According to r²SCAN, CuF6HgK in P312, No. 149 has a Cu atomic magnetic moment μ(Cu) of 1.21 Bohr magnetons and a F atomic magnetic moment μ(F) of 0.13 Bohr magnetons.